Calculated properties

| crystal | space group | method | calculated band gap [eV] |
|---|---|---|---|
| triclinic C2H6N10O2 | No. 2 | PBEsol+D3 | 2.99 |